Computed values

At the PBEsol on r2SCAN geometries level, Ge migration by the vacancy mechanism in HfC (Fm-3m) (on C's site, paired with a vacancy of C) (remark: not checked against measurements; activation energies built on it missed their lab check) shows a migration barrier in all three dimensions of 3.46 eV and an energy of the highest solute–vacancy exchange transition state above the lowest-energy solute–vacancy pair of 3.42 eV. At the RPBE level, Ga migration by the vacancy mechanism in hcp Co (P63/mmc) (path: the lowest for long-range travel, on Co's site, paired with a vacancy of Co) shows a migration energy ΔE<sub>m</sub> of 0.95 eV. According to optB86b-vdW on r2SCAN geometries, K migration by the vacancy mechanism in W2C (P-31m) (on W's site, paired with a vacancy of W) (remark: not checked against measurements; activation energies built on it missed their lab check) has a migration barrier in all three dimensions of 4.62 eV and an energy of the highest solute–vacancy exchange transition state above the lowest-energy solute–vacancy pair of 4.62 eV. According to PBEsol, N<sub>i</sub> diffusion in wurtzite BeO (P6<sub>3</sub>mc, No. 186) (path: the lowest for long-range travel, charge -1) (remark: not checked against measurements) has a migration energy ΔE<sub>m</sub> of 1.61 eV, a migration volume (positive if pressure raises the barrier) of 0.1 Å3, a strain derivative of the migration barrier for biaxial strain in the (001) plane (tensile positive) of -114 meV/%, a smallest signed change in migration barrier per unit tensile strain over all orientations, uniaxial stress along [100] of -102 meV/% and a maximum strain derivative of the migration barrier over orientations, uniaxial stress along [100] (tensile strain positive) of 78 meV/%. At the RPBE on r2SCAN geometries level, Zr diffusion via vacancies in Pd<sub>2</sub>Si (P-62m, No. 189) (on Pd's site, paired with a vacancy of Pd) (remark: not checked against measurements; activation energies built on it missed their lab check) shows an activation energy for migration within the (001) plane of 1.28 eV, an upper bound on the migration barrier for three-dimensional diffusion of 1.82 eV and an energy of the highest solute–vacancy exchange transition state above the lowest-energy solute–vacancy pair of 1.28 eV. According to optB86b-vdW on r2SCAN geometries, Co<sub>i</sub> diffusion in RhSi (Pnma, No. 62) (axes b < a < c) (remark: not checked against measurements) has a migration energy along [010] of 1.84 eV, an activation energy for migration within the (100) plane of 2.63 eV, a migration barrier in all three dimensions of 2.63 eV and a highest saddle-point energy along the Co diffusion path relative to bulk Co of 3.34 eV. According to PBEsol, diffusion of the O interstitial or interstitialcy along the (10-11) twin boundary in WC-type TaN (remark: not checked against measurements) has a migration barrier along [1-210] of 3.47 eV, a migration barrier along [10-1-2] of 3.47 eV, a migration barrier along the easiest direction, referenced to bulk of -0.13 eV and a migration barrier in the easiest direction minus the bulk's, plus the segregation energy of -3.35 eV. At the PBEsol on r2SCAN geometries level, Be diffusion via vacancies in W (Im-3m, No. 229) (on W's site, paired with a vacancy of W) (remark: not checked against measurements) shows a migration barrier in all three dimensions of 1.74 eV, an energy of the highest solute–vacancy exchange transition state above the lowest-energy solute–vacancy pair of 0.30 eV and a vacancy–solute binding energy, positive for attraction of 0.01 eV. According to PBEsol on r2SCAN geometries, Re migration by the interstitial mechanism in TiB2 (P6/mmm) (remark: not checked against measurements) has an activation energy for migration within the (001) plane of 0.61 eV, a migration barrier in all three dimensions of 1.45 eV, an energy of the true interstitial relative to the lowest-energy configuration, in which it occupies a host site of 0.14 eV and a direct interstitial hopping barrier (no intermediate substitutional configuration) of 0.47 eV. According to PBEsol on r2SCAN geometries, Cd<sub>i</sub> diffusion in Ta<sub>2</sub>N (P-31m, No. 162) (remark: not checked against measurements) has an activation energy for migration within the (001) plane of 1.23 eV, a migration barrier in all three dimensions of 3.00 eV and a highest saddle-point energy along the Cd diffusion path relative to bulk Cd of 10.04 eV. According to RPBE on r2SCAN geometries, In<sub>i</sub> diffusion in Ta<sub>2</sub>AlC (P6<sub>3</sub>/mmc, No. 194) (remark: not checked against measurements; may be too low, as another hop didn't converge) has an activation energy for migration within the (001) plane of 0.15 eV, an upper bound on the migration barrier for three-dimensional diffusion of 8.57 eV and a highest saddle-point energy along the In diffusion path relative to bulk In of 3.11 eV. At the RPBE on r2SCAN geometries level, Ag migration by the interstitial mechanism in Nb4N3 (I4/mmm) (remark: not checked against measurements) shows an activation energy for migration within the (001) plane of 3.08 eV, an upper bound on the migration barrier for three-dimensional diffusion of 3.76 eV and a highest saddle-point energy along the Ag diffusion path relative to bulk Ag of 8.86 eV. At the r²SCAN level, Ge diffusion via vacancies in HfN (Fm-3m, No. 225) (on N's site, paired with a vacancy of N) (remark: not checked against measurements; activation energies built on it missed their lab check) shows a migration barrier in all three dimensions of 3.59 eV and an energy of the highest solute–vacancy exchange transition state above the lowest-energy solute–vacancy pair of 3.59 eV. At the rev-vdW-DF2 level, diffusion of the Mo vacancy along the coincidence interface of tetragonal MoSi2(110) with two sheets of graphene (matched at 4:13 surface cells, rotated by 13.9°, graphene strained by 2.1% and 1.8%) (remark: the same calculation in r2SCAN missed its lab check; an idealized interface) shows a migration barrier along [-111] of 2.30 eV, a migration energy in the plane, orthogonal to [-111] of 2.30 eV, a migration barrier along the easiest direction, referenced to bulk of -3.11 eV and a migration barrier in the easiest direction minus the bulk's, plus the segregation energy of -5.15 eV. According to PBEsol, Mo<sub>i</sub> diffusion in 3C-GaP (path: the lowest for long-range travel, charge 0) (remark: a change of spin could lower the barrier; not checked against measurements) has a migration energy ΔE<sub>m</sub> of 2.13 eV, a migration volume (positive if pressure raises the barrier) of 17.1 Å3, a minimum ∂E<sub>m</sub>/∂ε<sub>biax</sub> over orientations, (001) plane, tensile strain positive of -121 meV/%, a strain derivative of the migration barrier for biaxial strain in the (001) plane (tensile positive), maximum over orientations of -60 meV/%, a smallest signed change in migration barrier per unit tensile strain over all orientations, uniaxial stress along [110] of -83 meV/% and a maximum strain derivative of the migration barrier over orientations, uniaxial stress along [110] (tensile strain positive) of -3 meV/%. According to r²SCAN, Ir migration by the vacancy mechanism in Ni2Al3 (P-3m1) (on Al's site, paired with a vacancy of Al) (remark: not checked against measurements; activation energies built on it missed their lab check) has an activation energy for migration within the (001) plane of 1.53 eV, an upper bound on the migration barrier for three-dimensional diffusion of 1.79 eV and an energy of the highest solute–vacancy exchange transition state above the lowest-energy solute–vacancy pair of 1.53 eV. At the r²SCAN level, diffusion of the pair of substitutional S and a vacancy on Si sites along the (211) twin boundary in C11b MoSi2 (remark: not checked against measurements) shows a migration barrier along [1-20] of 1.88 eV, a migration barrier along [21-5] of 2.04 eV and a migration barrier along the easiest direction, referenced to bulk of 0.73 eV. According to RPBE on r2SCAN geometries, W<sub>i</sub> diffusion in Ni<sub>2</sub>Si (Pnma, No. 62) (axes b < a < c) (remark: not checked against measurements; the whole cell distorts, so it may depend on the cell's size) has a migration energy along [010] of 1.77 eV, a migration barrier in all three dimensions of 2.16 eV and a highest saddle-point energy along the W diffusion path relative to bulk W of 5.65 eV. At the RPBE on r2SCAN geometries level, Sc diffusion via vacancies in NiSi<sub>2</sub> (Fm-3m, No. 225) (starting from Sc on Ni's site and a vacancy of Ni, whose lowest pair has Sc moved to Si's site) (remark: not checked against measurements; an upper bound; activation energies built on it missed their lab check) shows a migration barrier in all three dimensions of 3.14 eV and an energy of the highest solute–vacancy exchange transition state above the lowest-energy solute–vacancy pair of 1.39 eV. According to r²SCAN, In<sub>i</sub> diffusion in rhombohedral LaAlO<sub>3</sub> (path: the lowest for long-range travel within one plane, charge +1) (remark: depends on the cell's size; not checked against measurements) has a migration energy ΔE<sub>m</sub> of 1.11 eV. At the r²SCAN level, Os diffusion via vacancies in Ir (Fm-3m, No. 225) (on Ir's site, paired with a vacancy of Ir) (remark: not checked against measurements) shows a migration barrier in all three dimensions of 3.19 eV, an energy of the highest solute–vacancy exchange transition state above the lowest-energy solute–vacancy pair of 3.19 eV and a vacancy–solute binding energy, positive for attraction of -0.01 eV. According to RPBE on r2SCAN geometries, Os diffusion via vacancies in TiC (Fm-3m, No. 225) (on Ti's site, paired with a vacancy of Ti) (remark: not checked against measurements; a lower path may be missing; activation energies built on it missed their lab check) has a migration barrier in all three dimensions of 5.83 eV and an energy of the highest solute–vacancy exchange transition state above the lowest-energy solute–vacancy pair of 5.83 eV. At the r²SCAN level, Sn migration by the interstitial mechanism in TiSi (Pnma) (axes b < c < a) (remark: not checked against measurements) shows a migration energy along [100] of 2.35 eV, a migration barrier in all three dimensions of 3.05 eV, a highest saddle-point energy along the Sn diffusion path relative to bulk Sn of 8.15 eV, an energy of the true interstitial relative to the lowest-energy configuration, in which it occupies a host site of 2.51 eV and a direct interstitial hopping barrier (no intermediate substitutional configuration) of 0.63 eV. According to r²SCAN, diffusion of the N vacancy along the Σ7 (321)[-111] symmetric tilt grain boundary in rock-salt TiN (remark: not checked against measurements) has a migration barrier along [-111] of 2.76 eV, a migration barrier along [1-45] of 2.76 eV, a migration barrier along the easiest direction, referenced to bulk of -1.02 eV and a migration barrier in the easiest direction minus the bulk's, plus the segregation energy of -1.42 eV. According to optB86b-vdW on r2SCAN geometries, Pd diffusion via vacancies in RuSi (Pm-3m, No. 221) (on Si's site, paired with a vacancy of Si) (remark: not checked against measurements; activation energies built on it missed their lab check) has a migration barrier in all three dimensions of 2.87 eV and an energy of the highest solute–vacancy exchange transition state above the lowest-energy solute–vacancy pair of 2.87 eV. At the optB86b-vdW on r2SCAN geometries level, Ta diffusion via vacancies in Ru<sub>2</sub>Al<sub>3</sub> (I4/mmm, No. 139) (on Al's site, paired with a vacancy of Al) (remark: not checked against measurements; a lower, disordered structure isn't counted; activation energies built on it missed their lab check) shows an activation energy for migration within the (001) plane of 1.40 eV, an upper bound on the migration barrier for three-dimensional diffusion of 3.81 eV and an energy of the highest solute–vacancy exchange transition state above the lowest-energy solute–vacancy pair of 1.40 eV. According to RPBE on r2SCAN geometries, Li migration by the vacancy mechanism in Ta2C (P-3m1) (on Ta's site, paired with a vacancy of Ta) (remark: not checked against measurements; activation energies built on it missed their lab check) has an activation energy for migration within the (001) plane of 3.56 eV, an upper bound on the migration barrier for three-dimensional diffusion of 5.86 eV and an energy of the highest solute–vacancy exchange transition state above the lowest-energy solute–vacancy pair of 2.31 eV. At the RPBE level, diffusion of the interstitial F along the Σ3 (111)[1-10] symmetric tilt grain boundary in CsCl-type IrAl (remark: not checked against measurements; some host atoms leave their sites in the lowest form) shows a migration barrier along [1-10] of 1.07 eV, a migration barrier along [11-2] of 1.07 eV, a migration barrier along the easiest direction, referenced to bulk of 0.67 eV and a migration barrier in the easiest direction minus the bulk's, plus the segregation energy of -2.83 eV. At the HSE06 level, As<sub>i</sub> diffusion in c-BN (path: the lowest for long-range travel, charge -1) (remark: not checked against measurements) shows a migration energy ΔE<sub>m</sub> of 6.90 eV. According to PBEsol on r2SCAN geometries, Si diffusion via vacancies in NiAl (Pm-3m, No. 221) (starting from Si on Ni's site and a vacancy of Ni, whose lowest pair has Si moved to Al's site) (remark: not checked against measurements; an upper bound; activation energies built on it missed their lab check) has a migration barrier in all three dimensions of 2.06 eV and an energy of the highest solute–vacancy exchange transition state above the lowest-energy solute–vacancy pair of 1.04 eV. At the r²SCAN level, migration of the Re<sub>Ta</sub>–Va<sub>Ta</sub> pair in body-centered cubic Ta (path: the lowest for long-range travel) shows a migration energy ΔE<sub>m</sub> of 2.12 eV. According to r²SCAN, Ge<sub>i</sub> diffusion in cubic Sc<sub>2</sub>O<sub>3</sub> (Ia-3, No. 206) (path: the lowest for long-range travel, charge 0) (remark: not checked against measurements) has a migration energy ΔE<sub>m</sub> of 1.38 eV, a migration volume (positive if pressure raises the barrier) of 5.0 Å3, a minimum ∂E<sub>m</sub>/∂ε<sub>biax</sub> over orientations, (001) plane, tensile strain positive of -176 meV/%, a strain derivative of the migration barrier for biaxial strain in the (001) plane (tensile positive), maximum over orientations of 93 meV/%, a smallest signed change in migration barrier per unit tensile strain over all orientations, uniaxial stress along [110] of -67 meV/% and a maximum strain derivative of the migration barrier over orientations, uniaxial stress along [110] (tensile strain positive) of 96 meV/%.